{"compound": "LaScHf2O7", "space_group": "C2", "method": "MACE-MPA-0+D3(BJ) (machine-learned potential)", "ΔE_f [eV/atom]": -3.65}